DFT results

With TASK, we obtain for Zn on Hf's site near the interface of amorphous HfO2 on amorphous In3GaZn2O8 (2.0 Å into the amorphous HfO2 from interface 1, at a site bonded to 8 O) (remark: one site in one model; shallow levels aren't counted; includes a wider rearrangement of the stack) a stable charge state at the VBM of amorphous In3GaZn2O8 of 2 e and a stable charge state at the CBM of amorphous In3GaZn2O8 of -2 e. Calculations on extra O atom at an interstitial site near the amorphous Al2O3/amorphous In3GaZn2O8 interface (amorphous In3GaZn2O8 side of interface no. 1, distance 2.8 Å, bonding environment (1 In, 1 O, 1 Zn) for q = +2 and (1 Al, 2 In, 1 Zn) for q = -2) with TASK (remark: one site in one model; shallow levels aren't counted; its depth differs with its charge) yield a stable charge state at the VBM of amorphous In3GaZn2O8 of 1 e and a stable charge state at the CBM of amorphous In3GaZn2O8 of -2 e.